strontium titanium fluoride (SrTi₂F₁₁) in P1̄, #2 was studied in HSE, where its calculated energy gap equals 3.51 eV.
cesium barium neptunium sulfide (Cs₂BaNp₂S₇) in I4/mmm, #139 was studied in r2SCAN+rVV10, where its CBM effective mass equals 15.00 m_e.
Within r2SCAN+rVV10, potassium sodium mercury selenide (KNaHgSe₂) in P2/c, #13 is found to have a m*_DOS (electrons) of 0.38 m_e, a 300 K effective density of conduction-band states N_C of 5.9e+18 cm⁻³, an energy of the next conduction band above the lowest one of 0.57 eV, a m_h of 1.4 m_e, a hole density-of-states effective mass of 2.5 m_e and a VB effective density of states at 300 K of 1e+20 cm⁻³.
SrPt3O6 in Cmmm was studied in r²SCAN, where its band-gap shift per unit pressure equals 13.8 meV/GPa, its calculated band-gap deformation potential dE_g/d ln V equals -2.74 eV, its calculated volume deformation potential of the minimum direct band gap equals -2.74 eV and its bulk modulus (K) equals 198 GPa.
Within HSE, scandium titanium oxide (Sc₂TiO₅) in Cmc2₁, #36 is found to have a calculated energy gap of 4.98 eV.
intermetallic Y₃Pd₁₂Sn in P4/mmm, #123 was studied in r²SCAN, where its volume-normalised absorption cross-section of a small spherical particle in water over 400–700 nm equals 11 μm²/μm³ and its volume-normalised absorption cross-section of a small spherical particle in water over 700–1350 nm equals 5.3 μm²/μm³.
intermetallic Y₅Mg₁₃Zn₅ in Cmcm, #63 was studied in r²SCAN, where its average QTAIM charge of Y equals 1.40 e, its average QTAIM charge of Mg equals 0.63 e and its average QTAIM charge of Zn equals -3.05 e.
K2MoI2Cl4 in C2/m was studied in r2SCAN+U+rVV10, where its cell volume per atom equals 31.1 Å³ per atom.
Within r2SCAN+rVV10, C₇H₁₁NO₄S in P1̄, #2 is found to have a m_e* at 14° from [11̄0] of 3.5 m_e and a m_e* at 7° from [110] of 9.8 m_e.
Within r²SCAN, Na₂Nb₂O₅Cl₂ in I4/mmm, #139 is found to have a heat of formation of -2.56 eV atom⁻¹.
SrPdGa in P21/c was studied in r²SCAN, where its real part of the relative permittivity at 633 nm equals -8.0 and its imaginary dielectric function ε_2(633 nm) equals 14.
CaNiGe2 in Cmcm was studied in r²SCAN, where its imaginary part of the dielectric constant due to interband transitions at 3 eV equals 11 and its imaginary part of the dielectric constant due to interband transitions at 5 eV equals 7.6.
Within r²SCAN, DyWO₄Cl in C2/m, #12 is found to have a m*_DOS (electrons) of 1.4 m_e, a 300 K effective density of conduction-band states N_C of 4e+19 cm⁻³, an energy of the next conduction band above the lowest one of 0.45 eV, a m_h of 1.7 m_e, a hole density-of-states effective mass of 9.7 m_e and a VB effective density of states at 300 K of 7.6e+20 cm⁻³.
Within r²SCAN, GdAlCO in R3̄m, #166 is found to have a first-neighbor distance r(Al–O) of 1.81 Å, a first-neighbor distance r(Al–C) of 2.13 Å, a first-neighbor distance r(Gd–O) of 2.29 Å and a first-neighbor distance r(Gd–C) of 2.60 Å.
HfCuAl2 in Cmcm was studied in r²SCAN, where its Hf-5d N(E_F) per eV per Hf atom equals 1.44, its Cu-3d N(E_F) per eV per Cu atom equals 0.18 and its Al-3p N(E_F) per eV per Al atom equals 0.31.
Within r²SCAN, Na4In3AlSe8 in R-3m is found to have a cell volume per atom of 23.4 Å³ per atom.
Within r²SCAN, cerium cobalt tin hydride (CeCoSnH₂) in P6₃/mmc, #194 is found to have a DOS at E_F with SOC of 0.74 per eV per atom.
FeSnOS in P4/nmm was studied in r²SCAN, where its K_0 equals 61 GPa.
Li(H₂SO₄)₃(HSO₄) in P1, #1 was studied in r2SCAN+rVV10 shifted to the HSE06 gap, where its principal index of refraction at λ = 589 nm with vibration direction 46° from c equals 1.54, its real part of the refractive index at 589 nm with the electric field 55° off the b axis equals 1.56 and its real part of the refractive index at 589 nm with the electric field 36° off the b axis equals 1.61.
Within r²SCAN, SrAg3Ga9 in C2/m is found to have a Sr-4d N(E_F) per eV per Sr atom of 0.29, an Ag-4d N(E_F) per eV per Ag atom of 0.065, a Ga-4s N(E_F) per eV per Ga atom of 0.12 and a Ga-4p N(E_F) per eV per Ga atom of 0.24.
MnN₂S₂ in P1̄, #2 was studied in r2SCAN+rVV10, where its conduction-band effective mass along a equals 0.50 m_e and its m_e* (⊥ ac) equals 4.8 m_e.
C₆H₃ONCl₄ in P1̄, #2 was studied in r2SCAN+rVV10 shifted to the HSE06 gap, where its direct optical absorption onset E_onset at 1 μm⁻¹ equals 3.35 eV, its calculated E_onset − E_g equals 0.20 eV, its direct optical absorption onset E_onset at 10 μm⁻¹ equals 3.36 eV, its α at 589 nm (direct transitions only) equals 0.00 per μm and its ideal solar conversion efficiency of a 0.5 micron thick PV cell without phonon-assisted absorption equals 1.8 %.
cerium nickel fluoride (CeNi₂F₈) in C2/m, #12 was studied in HSE, where its calculated energy gap equals 2.02 eV.
lanthanum molybdenum oxide (La₇Mo₇O₃₀) in R3̄, #148 was studied in r2SCAN+U shifted to the HSE06 gap, where its static index of refraction (electronic only) equals 2.45, its ion-clamped dielectric constant equals 6.01, its index of refraction at 589 nm equals 2.29, its double refraction at long wavelengths equals 0.163, its birefringence Δn at 589 nm equals 0.241 and its direct optical absorption onset E_onset at 1 μm⁻¹ equals 1.23 eV.